Calculated properties

Q: What does r2SCAN meta-GGA give for CdSnGe2O7 in C2 (-2.4% biaxial strain in the (001) plane)?
A: The electron band mass is 0.27 m_e.

Task: estimate the r2SCAN meta-GGA result for tetragonal strontium magnesium tungstate (Sr2MgWO6) in #87 (+1% uniaxial strain along [001]).
Answer: electron band mass 1.23 m_e